## Ca2Fe9O13 [C2/m]
hybrid DFT (HSE06) results
max. abs. magnetic moment per Fe atom (within atomic spheres): 4.00 μB
max. abs. magnetic moment per O atom (within atomic spheres): 0.16 μB